With r2SCAN, we obtain for monoclinic Ba2Sb4Sn2Sr in #12 an a of 16.80 angstrom, a cell length b of 5.326 angstrom, a unit-cell edge length c of 7.621 angstrom, a density of 5.540 g/cm3, a nearest-neighbor distance averaged over all atoms of 3.150 angstrom and a β angle of the conventional unit cell of 107.2 deg.
Calculations on orthorhombic Ge2PdPt3 in #26 with r2SCAN+rVV10 yield a formation energy from the elements of -0.4 eV/atom.
Calculations on cubic IrMg2Nb in #216 with r2SCAN+rVV10 yield a hole effective mass (harmonic mean over directions) of 0.478 m_e.
With PBEsol, we obtain for the neutral hafnium vacancy (V_Hf) (site 5 of 5) in trigonal C3Hf5N3Zr in #156 (36-atom supercell) a density of electronic states g(E) within roughly 0.4 eV on either side of the Fermi level of 0.165 states/eV per atom.
With HSE06, we obtain for a tungsten dopant on a mercury site (W_Hg) in stannite-type Cu2HgSiTe4 (1 out of 4) (remark: doubtful: the moment doesn't fit the electron count, so bands are partly filled on this k-mesh) a theoretical highest occupied to lowest unoccupied eigenvalue gap of 0.000 eV, a total magnetization of the cell of 2.25 μB and a largest local magnetic moment (spin contribution) of 1.634 μB.
Calculations on the (11-20) face of rhombohedral NV2Zn in #166 (t_film = 5.7 Å) with r2SCAN yield a γ_surf of 2.4 J m⁻².
Calculations on the (110) face of tetragonal Al2NbRh in #123 (t_film = 10.4 Å) with r2SCAN+D3(BJ)-ATM yield a density of electronic states g(E) within roughly 0.2 eV on either side of the Fermi level of 0.526 states/eV per atom.
Calculations on tetragonal AsLaPt in #109 with HSE06 yield a theoretical energy band gap of 0.0 eV.